O vacancy with added H near the amorphous Al2O3/amorphous InGaZnO4 interface, z = 0.6 Å into amorphous Al2O3, with z = 0 at interface 1 by DFT (r2SCAN) (remark: one site in one model; a lower structure may be missing; the passivant doesn't stay bonded at the defect; its depth differs with its charge; not checked against measurements) -> binding energy (positive if bound) relative to interstitial H 5.2 Å into the amorphous Al2O3 (Fermi level at the VBM of amorphous InGaZnO4) 0.19 eV, binding energy (positive if bound) relative to interstitial H 5.2 Å into the amorphous Al2O3 (Fermi level at mid-gap of amorphous InGaZnO4) 0.19 eV, binding energy (positive if bound) relative to interstitial H 5.2 Å into the amorphous Al2O3 (Fermi level at the CBM of amorphous InGaZnO4) 0.19 eV